DFT results

[PBE] BC8, sheet, close pair (remark: doubtful): vacuum work function = 5.06 eV